Simulation summary

## Au5PdZn8 (I-4)
DFT (r2SCAN) results
density of states at the Fermi energy including spin-orbit interaction: 0.30 per eV per atom

## AlAu3CaSn (C2/c)
DFT (r2SCAN) results
density of states at the Fermi energy including spin-orbit interaction: 0.30 per eV per atom